* Hf₄Rb₃CsGe₃O₁₆ (No. 1), (11̄1) face: r²SCAN surface energy γ 0.7 J m-2
* In₂LiS₄ (No. 227), (100) face: r2SCAN+rVV10 surface energy γ 0.2 J m-2
* Zn₂Co₄MnTi (No. 123), (110) face: GGA-PBEsol surface energy γ 2.6 J m-2
* Mo₂SiAs (No. 187), (112̄0) face: GGA-PBEsol surface energy γ 2.4 J m-2
* Nb₂ZrSbTe₆ (No. 139), (001) face: r2SCAN+rVV10 (remark: may be polar) surface energy γ 0.8 J m-2